DFT results

| Formula | Symmetry | Case | Theory | Remark | Result |
|---|---|---|---|---|---|
| C54 TiGe2 | Fddd | (100) surface, 6.3 Å film | LDA | - | workfunction 4.29 eV |
| Sn4Ge2Se3Te3 | P3m1, #156 | neutral Te vacancy (site 3 of 3), supercell size: 36 atoms, reference: pure elements | r2SCAN | - | E_f 2.18 eV |
| Bi2TeSSe | Pm, #6 | - | PBE+D3(BJ) | - | enthalpy of formation -0.34 eV per atom |
| TiSSe | - | 2D slab | PBE | doubtful | workfunction 5.39 eV |
| FeMnNi2(110) surface | P4/mmm, #123 | 7.4-Å-thick slab | PBE | - | workfunction 4.41 eV |
| Cu2SrO3 | Pmmn, #59 | Sr-site Lu, 1 out of 8 | PBE | - | ΔE_sub -1.26 eV |
| TiHf3N2(010) surface | Amm2, #38 | 3.7-Å-thick slab | PBEsol | - | workfunction 3.82 eV |
| HgCdSSe(11-20) surface | P3m1, #156 | 8.6-Å-thick slab | HSEsol | - | ionization potential 6.38 eV |